According to r2SCAN, NbCo₂Al₃ (P4/mmm) has an average DOS within approximately ±0.4 eV of the Fermi level of 0.505 states/eV per atom.